Calculated properties

* ordered CuGa0.5Al0.5Te2(001) surface (space group I-42m), outermost layer a half-occupied layer of Cu, subsurface 2 Te, from the bulk band edges: HSE06 hybrid DFT electron affinity (EA) 3.80 eV
* BS2(10-1) surface (space group P2_1/c), outermost layer S (out of BS), subsurface 2 S, B (out of BS), S, B, B, S and BS, from the bulk band edges: r²SCAN+rVV10 electron affinity (EA) 3.41 eV